Calculated properties

At the DFT-r2SCAN level, ordered Ba1.5Sr0.5ZnPSb (space group Pm) shows a softest optical mode frequency at q = 0 (negative if unstable) of 46.60 cm-1. According to DFT-PBEsol, Y4BiP2Se (space group P2/m) has a softest optical mode frequency at q = 0 (negative if unstable) of 81.56 cm-1. According to DFT-PBEsol, ScIn2Al (space group P4/mmm) (at the lattice parameters of YIn2Al) has a softest optical mode frequency at q = 0 (negative if unstable) of 76.35 cm-1, a ρab (phonon-limited, 300 K) of 16.70 μΩ cm, a c-axis electron-phonon resistivity at 300 K of 19.52 μΩ cm, an e-ph coupling constant of 0.544 and an electron mean free path λ (300 K) of 7.298 nm. According to PET-OMat-S (machine-learned potential), Zn4SSe2Te (space group P-4m2) has a softest optical mode frequency at q = 0 (negative if unstable) of 49.52 cm-1. At the DFT-r2SCAN level, Cs3BrI2 (space group P-3m1) shows a softest optical mode frequency at q = 0 (negative if unstable) of 34.31 cm-1. At the DFT-PBEsol level, ordered Zn0.5Hg0.5Te (space group Pmn2_1) (under 1 GPa pressure) shows a softest optical mode frequency at q = 0 (negative if unstable) of 18.54 cm-1. According to HISS, NiAs-type IrSn has a softest optical mode frequency at q = 0 (negative if unstable) of 110.9 cm-1. At the DFT-PBEsol level, NiAl2 (space group Cmmm) shows a softest optical mode frequency at q = 0 (negative if unstable) of 128.1 cm-1. According to DFT-r2SCAN, CdHgZnTe3 (space group P3m1) has a softest optical mode frequency at q = 0 (negative if unstable) of 21.56 cm-1, a mean κ_lat (T = 300 K) of 1.755 W/m-K, a lattice thermal conductivity perpendicular to the c axis at 300 K of 1.902 W/m-K, a phonon thermal conductivity along the c-axis at 300 K of 1.460 W/m-K and an orientation-averaged phonon thermal conductivity at 300 K for isotopically pure material of 1.769 W/m-K. According to DFT-PBEsol, Fe2Co (space group Cmmm) has a softest optical mode frequency at q = 0 (negative if unstable) of 147.2 cm-1. According to PET-OMAD-S (machine-learned potential), PbSnSSe (space group R3m) has a softest optical mode frequency at q = 0 (negative if unstable) of 39.13 cm-1. At the SOGGA level, ZrRu3C (space group Pm-3m) shows a softest optical mode frequency at q = 0 (negative if unstable) of 168.6 cm-1. According to DFT-PBEsol, Ge4SnC3 (space group P3m1) has a softest optical mode frequency at q = 0 (negative if unstable) of 54.67 cm-1. According to DFT-r2SCAN, NbTiSi (space group I4/mmm) has a softest optical mode frequency at q = 0 (negative if unstable) of 133.8 cm-1. At the DFT-PBEsol level, CaIn2O4 (space group Cmcm) (+0.5% equibiaxial strain in (100)) shows a softest optical mode frequency at q = 0 (negative if unstable) of 51.45 cm-1. At the HISS level, Pd3S2 (space group R32) shows a softest optical mode frequency at q = 0 (negative if unstable) of 113.2 cm-1. According to PET-MAD-S 1.6 (machine-learned potential), TaNbCN (space group P-3m1) has a softest optical mode frequency at q = 0 (negative if unstable) of 82.13 cm-1. At the DFT (LDA) level, ordered HfSnSe0.5S0.5 (space group P4mm) shows a softest optical mode frequency at q = 0 (negative if unstable) of 67.37 cm-1. According to DFT-r2SCAN, ordered BaSrTiTe3.5Se0.5 (space group P1) (under 2 GPa pressure) has a softest optical mode frequency at q = 0 (negative if unstable) of 28.92 cm-1. According to PET-OMat-S (machine-learned potential), Ta3Li2 (space group I4/mmm) (at the lattice parameters of Ta3Cu2) has a softest optical mode frequency at q = 0 (negative if unstable) of 79.37 cm-1. According to DFT-r2SCAN, ordered Cs1.5Rb0.5NaSb (space group P3m1) has a softest optical mode frequency at q = 0 (negative if unstable) of 31.40 cm-1. According to vdW-DF-cx, ordered Sc0.25In0.5Al0.25N (space group R-3m) has a softest optical mode frequency at q = 0 (negative if unstable) of 96.46 cm-1. According to DFT-PBEsol, TaWV2C4 (space group P3m1) has a softest optical mode frequency at q = 0 (negative if unstable) of 96.69 cm-1. According to DFT-r2SCAN, La2TiNbGe2 (space group P-4m2) has a softest optical mode frequency at q = 0 (negative if unstable) of 77.99 cm-1. At the DFT-PBEsol level, Cu2In3 (space group P-3m1) (on the lattice of Ni2In3) shows a softest optical mode frequency at q = 0 (negative if unstable) of 88.60 cm-1. According to DFT-PBEsol, ordered Sn0.5Ge0.5O2 (space group I-4m2) (under 15 GPa pressure) has a softest optical mode frequency at q = 0 (negative if unstable) of 167.8 cm-1. According to DFT-r2SCAN, CaGeO3 (space group R-3) has a softest optical mode frequency at q = 0 (negative if unstable) of 191.5 cm-1, an average high-frequency dielectric constant of 3.545, a mean long-wavelength refractive index of 1.883 and a signed birefringence (nε − nω) of -0.065. According to DFT-PBEsol, BaNiBr6 (space group R-3m) has a softest optical mode frequency at q = 0 (negative if unstable) of -27.06 cm-1. At the DFT-r2SCAN level, Ag2SiTe3 (space group P2_1/c) shows a softest optical mode frequency at q = 0 (negative if unstable) of 26.85 cm-1. At the DFT-PBEsol level, Rb2CdZrO4 (space group I-4) (on the lattice of K2CdZrO4) shows a softest optical mode frequency at q = 0 (negative if unstable) of 72.92 cm-1. According to DFT-r2SCAN, Sr2Ca2Bi2S (space group I4/mmm) (under uniaxial strain of -3% in the [001] direction) has a softest optical mode frequency at q = 0 (negative if unstable) of 42.64 cm-1. At the PET-OMat-S (machine-learned potential) level, TiGaN2 (space group R3m) shows a softest optical mode frequency at q = 0 (negative if unstable) of 88.98 cm-1.